amorphous In-Ga mixed oxide with a molar In-to-Ga ratio of 1:5, Ga atom (bonded to 5 O; to 4 O without the defect; 2.46 Å from the defect) at interstitial H (charge -1; as H on metal; nearest metals In at 1.8 Å, Ga at 2.5 Å, Ga at 2.7 Å, Ga at 2.9 Å and Ga at 3.0 Å) / HSE06 on r²SCAN geometries (remark: such values missed their lab check; a learned potential made the glass; usually not the lowest form at this charge) / quadrupole interaction constant C_Q of the ⁷¹Ga nucleus: -21.7 MHz
amorphous Ga-Zn oxide (Ga:Zn = 5:1), Ga atom (bonded to 4 O; 2.85 Å from the defect) at interstitial H (charge -1; as H on metal; nearest metals Zn at 1.6 Å, Ga at 1.8 Å, Ga at 2.7 Å, Ga at 2.8 Å and Ga at 2.8 Å) / LAK on r²SCAN geometries (remark: such values missed their lab check; a learned potential made the glass; usually not the lowest form at this charge) / quadrupole interaction constant C_Q of the ⁷¹Ga nucleus: 24.6 MHz
amorphous 1:4:1 indium-gallium-zinc oxide, Ga atom (bonded to 4 O at 1.84 to 1.89 Å), no defects, quench #8 / r²SCAN with semicore states (remark: such values missed their lab check; a learned potential made the glass) / quadrupole interaction constant C_Q of the ⁷¹Ga nucleus: -19.1 MHz
amorphous form of Ga₂O₃, Ga atom (bonded to 4 O; 3.32 Å from the defect) at an O vacancy holding one H (charge -1; as H on metal; the missing O was bonded to 3 Ga; nearest metals Ga at 1.9 Å, Ga at 1.9 Å, Ga at 2.0 Å, Ga at 2.6 Å and Ga at 3.2 Å) / LAK on r²SCAN geometries (remark: such values missed their lab check; a learned potential made the glass; metals trap two of the electrons) / quadrupole interaction constant C_Q of the ⁷¹Ga nucleus: -26.4 MHz
amorphous In-Ga-Zn oxide (In:Ga:Zn = 2:3:1), Ga atom (neighbours O at 1.84, 1.85, 2.06 and 2.09 Å; H at 1.60 Å; nearest metal Zn at 2.98 Å; 1.6 Å from the defect) at an O vacancy holding one H (charge -1; as H on metal; the missing O was bonded to 3 In and 1 Ga; nearest metals Ga at 2.0 Å, In at 2.3 Å, In at 2.3 Å, In at 2.4 Å and Ga at 2.8 Å) / LAK on r²SCAN geometries (remark: such values missed their lab check; a learned potential made the glass; it may ionize in a larger cell; metals trap two of the electrons, and in HSE06 such forms are almost never as stable as charge +1; includes a lasting rearrangement of the glass; the sign means little, as η is near 1) / quadrupole interaction constant C_Q of the ⁷¹Ga nucleus: -24.8 MHz / quadrupole asymmetry parameter η: 0.90
amorphous Ga-Zn mixed oxide with a molar Ga-to-Zn ratio of 2:1, Ga atom (bonded to 4 O; 3.24 Å from the defect) at interstitial H (charge +1; as a hydroxyl; nearest metals Zn at 2.3 Å, Ga at 2.4 Å, Zn at 2.5 Å, Ga at 2.7 Å and Ga at 3.2 Å) / HSE06 on r²SCAN geometries (remark: such values missed their lab check; a learned potential made the glass; includes a lasting rearrangement of the glass) / quadrupole interaction constant C_Q of the ⁷¹Ga nucleus: -16.6 MHz
amorphous Ga-Zn mixed oxide with a molar Ga-to-Zn ratio of 1:1, Ga atom (neighbours O at 1.82, 1.85 and 1.94 Å; H at 1.63 Å; nearest metal Ga at 2.92 Å; 1.63 Å from the defect) at an O vacancy holding two H (charge 0; as two H on metals; the missing O was bonded to 2 Ga and 1 Zn; nearest metals Ga at 1.8 Å, Zn at 2.0 Å, Zn at 3.0 Å, Zn at 3.1 Å and Ga at 3.2 Å) / r2SCAN (remark: such values missed their lab check; a learned potential made the glass; includes a lasting rearrangement of the glass) / quadrupole interaction constant C_Q of the ⁷¹Ga nucleus: 15.1 MHz / quadrupole asymmetry parameter η: 0.46
amorphous 3:2:1 indium-gallium-zinc oxide, Ga atom (neighbours O at 1.88, 1.94, 1.99, 2.14 and 2.19 Å; H at 1.73 Å; nearest metal In at 2.89 Å; 1.73 Å from the defect) at interstitial H (charge -1; as H on metal; nearest metals Ga at 1.7 Å, Ga at 1.9 Å, Ga at 2.8 Å, Ga at 2.9 Å and In at 3.3 Å) / LAK on r²SCAN geometries (remark: such values missed their lab check; a learned potential made the glass; usually not the lowest form at this charge) / quadrupole interaction constant C_Q of the ⁷¹Ga nucleus: -20.6 MHz / quadrupole asymmetry parameter η: 0.42
amorphous In-Ga mixed oxide with a molar In-to-Ga ratio of 1:2, Ga atom (bonded to 5 O; 3.37 Å from the defect) at an O vacancy with one H 4.3 Å away (charge +1; as H on metal; the missing O was bonded to 1 In and 2 Ga; the metals nearest to the vacant site are Ga at 1.9 Å, In at 2.0 Å, Ga at 2.3 Å, In at 2.9 Å and Ga at 3.5 Å) / r2SCAN (remark: such values missed their lab check; a learned potential made the glass) / quadrupole interaction constant C_Q of the ⁷¹Ga nucleus: 13.9 MHz / quadrupole asymmetry parameter η: 0.44
amorphous 1:2:1 indium-gallium-zinc oxide, Ga atom (bonded to 4 O; 3.98 Å from the defect) at an O vacancy holding two H (charge +2; as one H on metal and a hydroxyl; the missing O was bonded to 1 In, 1 Ga and 1 Zn; nearest metals Zn at 1.9 Å, Ga at 2.1 Å, In at 2.9 Å, Ga at 3.3 Å and Ga at 3.3 Å) / r2SCAN (remark: such values missed their lab check; a learned potential made the glass) / quadrupole interaction constant C_Q of the ⁷¹Ga nucleus: -11.5 MHz / quadrupole asymmetry parameter η: 0.46